DFT results

We ran r2SCAN meta-GGA on the Σ5 (110)/(7-10)[001] asymmetric tilt grain boundary in fcc Cu and found that its smallest distance between two Cu atoms is 2.31 Å.